At the rev-vdW-DF2 level, the Si/Ti-terminated (131) surface of C54-structured TiSi2 containing one W-on-Si point defect at a depth of 4.6 Å (axes chosen so that a < b < c) shows a vertical offset of W above the highest atoms of the clean substrate of -4.79 Å, an off-centre displacement of the tungsten atom of 0.22 Å, a minimum W–Ti interatomic distance of 2.56 Å, a minimum W–Si interatomic distance of 2.61 Å, a net charge on tungsten (Bader partitioning) of -0.29 e and a maximum host-atom displacement of 0.11 Å.